At the r2SCAN+rVV10 level, ZnBeSe2 in I-42d shows a calculated band gap of 3.08 eV. At the GW (G₀W₀@r2SCAN) level, Cd4Nb2O9 in P-3c1 (start: r²SCAN) shows a calculated band gap of 4.02 eV. According to PBE0, Si13CO28 in I-4 has a calculated band gap of 8.45 eV. According to HSE06, TaON in Pca21 has a calculated band gap of 2.92 eV. As measured, TaON (phase not stated) has a band gap of 2.4 eV (approximate). According to r2SCAN, Fe8Rh3Pd in I4/mmm has a calculated band gap of 0.00 eV. According to r2SCAN, Ba3Mo2As4 in Cm has a calculated band gap of 0.00 eV. At the HSE06 level, Tl8PbSnTe6 in I4/m (remark: without spin-orbit coupling) shows a calculated band gap of 0.31 eV. At the HSE06 level, PNF2 in Cmc21 shows a calculated band gap of 7.66 eV. According to DD-r2SCANH with spin-orbit coupling, KGa3Te8Cl12 in R32 has a calculated band gap of 2.62 eV. At the r2SCANh level, Y9Sb7O24 in R3m shows a calculated band gap of 3.86 eV. At the r2SCAN+U level, LaNiInRuO6 in C2 shows a calculated band gap of 0.37 eV. According to r2SCAN+U+rVV10, VMoF8 in P-1 has a calculated band gap of 1.50 eV. At the r2SCAN+rVV10 level, Pd3InAs3 in Cmc21 shows a calculated band gap of 0.00 eV. According to HSE06, Ba6Si2OS in P21/c has a calculated band gap of 1.13 eV. At the HSE06 level, PbOs2O6 in P-31m shows a calculated band gap of 2.18 eV. At the r2SCAN level, Ba3HfSe5 in P4/mbm shows a calculated band gap of 0.91 eV.